Computed values

## O12S3ZnZr in #161
DFT-r2SCAN results
mean Bader charge (Zn): 1.56 e
mean Bader charge (Zr): 2.82 e
mean Bader charge (S): 4.15 e
mean Bader charge (O): -1.40 e

## C15 NpRu2
DFT-r2SCAN results
absorption of a small sphere in water (400 to 700 nm): 9.6 μm²/μm³
absorption of a small sphere in water (700 to 1350 nm): 2.7 μm²/μm³

## Co2La6Sb in #71
DFT-r2SCAN results
states at the Fermi level per eV per atom of its element (La 5d): 0.83
states at the Fermi level per eV per atom of its element (La 4f): 0.082
states at the Fermi level per eV per atom of its element (Co 3d): 0.39
states at the Fermi level per eV per atom of its element (Sb 5s): 0.020
states at the Fermi level per eV per atom of its element (Sb 5p): 0.16

## Cl5NaNp in #15
r2SCAN+rVV10 results
effective density of valence states at 300 K: 5.9e+20 per cm³
distance to the next valence band of its spin: 0.00 eV
distance to the valence top of the other spin: 1.06 eV